DFT results

formula  symmetry  case  method  remark  result
GaBNSb  P3m1, no. 156  neutral vacancy on the gallium sublattice (VGa), simulation box of 36 atoms  PBE  -  electronic DOS in a window of about ±0.4 eV centered on the Fermi energy 0.125 states/eV per atom
fcc Au  -  -  LDA  -  electronic DOS in a window of about ±0.4 eV centered on the Fermi energy 0.280 states/eV per atom
Zr4C3N  R-3m, no. 166  -  r2SCAN  -  electronic DOS in a window of about ±0.4 eV centered on the Fermi energy 0.158 states/eV per atom
Ir2Pd  I4/mmm, no. 139  at a (001) biaxial strain of -0.8%  RPBE  doubtful: the average over energy may be far from the value at the Fermi level itself, and can even change the other way  electronic DOS in a window of about ±0.4 eV centered on the Fermi energy 1.173 states/eV per atom
Ni3Ru5Ge2Si2  Pm, no. 6  -  PBE  -  electronic DOS in a window of about ±0.4 eV centered on the Fermi energy 0.794 states/eV per atom
Pt2SSe3  P3m1, no. 156  antimony on the selenium site (SbSe) (site 3 of 3), dopant: Sb, 8.33%  PBE+D3(BJ)  doubtful: the average over energy may be far from the value at the Fermi level itself, and can even change the other way  electronic DOS in a window of about ±0.4 eV centered on the Fermi energy 0.233 states/eV per atom
GaAlNAs  R3m  -  PBE+D3  -  electronic DOS in a window of about ±0.4 eV centered on the Fermi energy 0.156 states/eV per atom
Ba2TiTaO6  P4/mmm, no. 123  neutral native titanium interstitial (Ti_{i}), simulation box of 30 atoms  PBEsol  -  electronic DOS in a window of about ±0.4 eV centered on the Fermi energy 0.307 states/eV per atom
Co3NiSi8  Cmmm, no. 65  -  AM05  -  electronic DOS in a window of about ±0.4 eV centered on the Fermi energy 0.255 states/eV per atom
TiZrN2  P4/mmm, no. 123  neutral vacancy on the nitrogen sublattice (VN) (next to 2 Ti and 4 Zr), simulation box of 32 atoms  LDA  -  electronic DOS in a window of about ±0.4 eV centered on the Fermi energy 0.441 states/eV per atom
Ti2NbMoN4  P-3m1, no. 164  -  rev-vdW-DF2  -  electronic DOS in a window of about ±0.4 eV centered on the Fermi energy 0.592 states/eV per atom
Nb2AsP  Imm2  S substituting for As, 1 in 9  PBEsol  -  electronic DOS in a window of about ±0.4 eV centered on the Fermi energy 0.273 states/eV per atom
B2 MgAg  Pm-3m, no. 221  cadmium on the magnesium site (CdMg), 1/16 substitution  r2SCAN  -  electronic DOS in a window of about ±0.4 eV centered on the Fermi energy 0.262 states/eV per atom
TaC  I4/mmm, no. 139  at a (001) biaxial strain of -1.6%  PBEsol  -  electronic DOS in a window of about ±0.4 eV centered on the Fermi energy 0.304 states/eV per atom
ZrTe2  P-3m1, no. 164  at a (0001) biaxial strain of -0.75%  r2SCAN  -  electronic DOS in a window of about ±0.4 eV centered on the Fermi energy 0.293 states/eV per atom
MgMn4O8  R-3m  neutral Mg-on-Mn antisite (site 2 of 2), 26-atom cell  vdW-DF-C09  doubtful  electronic DOS in a window of about ±0.4 eV centered on the Fermi energy 0.227 states/eV per atom; spin polarisation in the vicinity of the Fermi level -97.29 %
Pt  Fm-3m, no. 225  -  PBE  -  electronic DOS in a window of about ±0.4 eV centered on the Fermi energy 1.427 states/eV per atom
ZrTiCoSi2  I-4m2  -  r2SCAN  -  electronic DOS in a window of about ±0.4 eV centered on the Fermi energy 0.590 states/eV per atom; spin polarisation in the vicinity of the Fermi level 36.84 %; maximum site-projected spin moment 1.196 μ_B
rock salt TiN  Fm-3m, no. 225  neutral vacancy on the titanium sublattice (VTi), simulation box of 32 atoms  PBEsol  -  electronic DOS in a window of about ±0.4 eV centered on the Fermi energy 0.409 states/eV per atom
TaW2ZrSe6S2  Pm, no. 6  -  r2SCAN+D3(BJ)  -  electronic DOS in a window of about ±0.4 eV centered on the Fermi energy 0.441 states/eV per atom; formation energy referenced to the Pmm2 phases of TaW2ZrS8 and TaW2ZrSe8 11.61 meV atom⁻¹
TaMoS2Se2  P3m1, no. 156  neutral vacancy on the tantalum sublattice (VTa), simulation box of 24 atoms  PBE+D3(BJ)  doubtful  electronic DOS in a window of about ±0.4 eV centered on the Fermi energy 0.250 states/eV per atom
VWN2  Pmm2, no. 25  tin on the tungsten site (Sn_{W}), dopant: Sn, 25%  PBEsol  doubtful: the average over energy may be far from the value at the Fermi level itself, and can even change the other way  electronic DOS in a window of about ±0.4 eV centered on the Fermi energy 0.401 states/eV per atom
Ti3Al8  C2/m, no. 12  -  LDA  -  electronic DOS in a window of about ±0.4 eV centered on the Fermi energy 0.551 states/eV per atom
HfZrNb3CN4  Imm2, no. 44  -  PBE  -  electronic DOS in a window of about ±0.4 eV centered on the Fermi energy 0.401 states/eV per atom
GeSi4C4Sn  Cm, no. 8  neutral vacancy on the carbon sublattice (VC) (site 2 of 4), simulation box of 30 atoms  GFN1-xTB (tight binding)  -  electronic DOS in a window of about ±0.4 eV centered on the Fermi energy 0.177 states/eV per atom
Hf3TaTi4Si8  Pm, no. 6  neutral vacancy on the titanium sublattice (VTi) (site 3 of 4), simulation box of 32 atoms  LAK  -  electronic DOS in a window of about ±0.4 eV centered on the Fermi energy 0.356 states/eV per atom
α-WSi2  -  -  PBEsol  -  electronic DOS in a window of about ±0.4 eV centered on the Fermi energy 0.137 states/eV per atom
Nb2InC MAX phase  -  nitrogen on the carbon site (NC), 1/8 substitution  r2SCAN  -  electronic DOS in a window of about ±0.4 eV centered on the Fermi energy 0.439 states/eV per atom
CsOs2O6  I41/amd, no. 141  hydrogen on the oxygen site (HO), 1/24 substitution  r2SCAN+D3(BJ)  -  electronic DOS in a window of about ±0.4 eV centered on the Fermi energy 0.529 states/eV per atom
MoReSn2S8  P3m1, no. 156  neutral vacancy on the tin sublattice (VSn) (site 1 of 2), simulation box of 36 atoms  PBE+D3(BJ)  -  electronic DOS in a window of about ±0.4 eV centered on the Fermi energy 0.443 states/eV per atom
YScCo4B4  P4/mmm, no. 123  lanthanum on the yttrium site (LaY), 1/4 substitution  PBE  -  electronic DOS in a window of about ±0.4 eV centered on the Fermi energy 0.452 states/eV per atom
VMoN2  P63/mmc, no. 194  cobalt on the vanadium site (Co_{V}), 1/8 substitution  r2SCAN+rVV10  -  electronic DOS in a window of about ±0.4 eV centered on the Fermi energy 0.341 states/eV per atom; spin polarisation in the vicinity of the Fermi level 7.67 %; cell spin magnetic moment 4.079 μ_B; maximum site-projected spin moment 2.251 μ_B